Computed values

According to HISS, H_i in a-InGaZnO4 (quench rate 3 K/ps) (mean over sites, E_F = E_CBM, vs. ½H2) (remark: a learned potential made the glass; not checked against measurements) has a formation energy (charge +1) of -0.37 eV and a formation energy (charge -1, counting only the hydride at -1) of 0.82 eV. According to r2SCAN+rVV10//rev-vdW-DF2, BC adsorbate on NiSi2(111), Si-terminated (remark: the same calculation in rev-vdW-DF2 missed its lab check) has a formation energy (against BH3(g), CH4(g) and H2(g)) of 2.39 eV. According to rev-vdW-DF2, SiH2Cl adsorbed on Mo(111) (remark: this method missed its lab check) has a formation energy (against SiH4(g), HCl(g) and H2(g)) of -3.64 eV. At the rev-vdW-DF2 level, atomic C adsorbed on Si-terminated ZrSi2(021) (axes c < a < b) (remark: this method missed its lab check) shows a formation energy (against CH4(g) and H2(g)) of 1.34 eV. According to DFT-HSE06, chlorine incorporated in place of oxygen in an amorphous oxide of In, Ga and Zn in the atomic ratio 5:1:6 (relative to half a molecule each of Cl2 and O2, electron chemical potential at the CBM, O site with original nearest neighbours Zn at 1.90, 1.93 Å and In at 2.09 Å) (remark: a learned potential made the glass; not checked against measurements; one site in one model; includes a lasting rearrangement of the glass) has a formation energy (charge +1) of 0.98 eV. According to DFT-r2SCAN, an Cu adatom on the (110) surface of fcc Cu (ideal bulk-truncated surface) (remark: not checked against measurements) has a formation energy (against the bulk) of 0.40 eV. According to r2SCAN+rVV10//rev-vdW-DF2, Ni(cyclo[CCHCHCHCH])Cp adsorbed on Ni/Si-terminated NiSi(111) (remark: the same calculation in rev-vdW-DF2 missed its lab check) has a formation energy (against Ni(s), CH4(g) and H2(g)) of 11.07 eV. At the RPBE//rev-vdW-DF2 level, surface-bound Ru(CH3C(CH2)C(CH2)CH2) on ruthenium (10-15) (remark: the same calculation in rev-vdW-DF2 missed its lab check) shows a formation energy (against Ru(s), CH4(g) and H2(g)) of 5.53 eV. According to DFT-HSE06, an O vacancy filled by one H in amorphous In-Ga-Zn oxide, In:Ga:Zn atomic ratio 2:3:1 (mean over 3 sites with 1 In + 2 Ga + 1 Zn around the site, Fermi level at the conduction band minimum, against ½O2 and ½H2) (remark: a learned potential made the glass; not checked against measurements; some of its traps are shallow in r2SCAN, and may ionise in a larger cell) has a formation energy (charge -1) of 4.94 eV. According to DFT-r2SCAN, oxygen vacancy near the interface of (0001)-oriented GaN with Al2O3 (1.1 Å into the amorphous Al2O3 from interface 1, the Ga face, (0001), of GaN against Al2O3, at a site bonded to 2 Al + 1 Ga, Fermi level at the VBM of GaN, against O2 molecules) (remark: one site in one model; includes a wider rearrangement of the stack; not converged with the cell's size; not checked against measurements) has a formation energy (charge +1) of 4.21 eV. According to RPBE//rev-vdW-DF2, atomic Si adsorbed on Si-terminated NbSi2(10-12) (remark: the same calculation in rev-vdW-DF2 missed its lab check) has a formation energy (against SiH4(g) and H2(g)) of -0.14 eV. According to optB88-vdW//rev-vdW-DF2, Rh(CH2CHCH2)(CH2CHCH) on the (211) surface of rhodium (remark: the same calculation in rev-vdW-DF2 missed its lab check) has a formation energy (against Rh(s), CH4(g) and H2(g)) of 4.02 eV. At the HISS level, substitutional N on the O site in amorphous Ga-Zn-O (Ga:Zn = 5:1) (O site, d(Ga–O) = 1.85, 1.85, 1.89 Å in the defect-free cell, E_F = E_CBM, chemical potentials from ½N2 and ½O2) (remark: a learned potential made the glass; not checked against measurements, and a related check on crystals missed; a single hole may be bound too weakly; one site in one model) shows a formation energy (charge 0) of 4.83 eV. At the DFT-HSE06 level, an O vacancy near the interface of amorphous Al2O3 on β-Ga2O3(-201) (1.9 Å into the amorphous Al2O3 from interface 2, at a site bonded to 3 Al, Fermi level at the VBM of β-Ga2O3, against O2 molecules) (remark: one site in one model; a lower structure may be missing; not checked against measurements) shows a formation energy (charge +2) of -2.52 eV. At the rev-vdW-DF2 level, BN adsorbed on Si-terminated PtSi(011) (axes b < a < c) (remark: this method missed its lab check) shows a formation energy (against BH3(g), NH3(g) and H2(g)) of -0.43 eV. At the DFT-r2SCAN level, an O vacancy near the interface of SiO2 on 4H-SiC(1-100) (2.6 Å into the amorphous SiO2 from interface 2, at a site bonded to 2 Si, Fermi level at the VBM of 4H-SiC, against O2 molecules) (remark: one site in one model; not checked against measurements) shows a formation energy (charge +2) of 6.04 eV, a formation energy (charge +1) of 5.99 eV and a formation energy (charge 0) of 5.46 eV.